First-principles data

SnMgS$_2$ (tin magnesium sulfide) (No. 166), at p = 1.5 GPa; PET-MAD-S 1.6 (machine-learned potential); volume 20.8 A^3/atom